DFT results

SrBiCuTe3 (space group P21/m) by r2SCAN+rVV10 -> me* (DOS) 0.43 m_0, effective density of states for electrons at T = 300 K 7.1e+18 cm⁻³, energy offset of the second conduction band from the first 0.17 eV, hole effective mass mh* 0.82 m_0, hole DOS mass mdh 3.8 m_0, effective density of states in the valence band at 300 K 1.8e+20 cm⁻³
Cl4Cs2OSe (space group Cmcm, No. 63) by r2SCAN+rVV10 -> me* (DOS) 2.9 m_0, effective density of states for electrons at T = 300 K 1.3e+20 cm⁻³, energy offset of the second conduction band from the first 0.00 eV, hole effective mass mh* 3.4 m_0, hole DOS mass mdh 5.6 m_0, effective density of states in the valence band at 300 K 3.3e+20 cm⁻³
C10H4Br2N4S4 (space group P2_1/c, No. 14) by r2SCAN+rVV10 -> me* (DOS) 2.8 m_0, effective density of states for electrons at T = 300 K 1.2e+20 cm⁻³, energy offset of the second conduction band from the first 0.35 eV, hole effective mass mh* 1.4 m_0, hole DOS mass mdh 2.5 m_0, effective density of states in the valence band at 300 K 9.7e+19 cm⁻³
La2PdS3 (space group C2/c, No. 15) by r2SCAN+rVV10 -> me* (DOS) 0.38 m_0, effective density of states for electrons at T = 300 K 6e+18 cm⁻³, energy offset of the second conduction band from the first 0.59 eV, hole effective mass mh* 0.83 m_0, hole DOS mass mdh 2.4 m_0, effective density of states in the valence band at 300 K 9.2e+19 cm⁻³